Simulation summary

With r²SCAN, we obtain for a neutral O interstitial in PtBi2 [P-3m1] (27-atom cell, Bi-rich) (remark: doubtful) a formation energy E_f of -0.64 eV.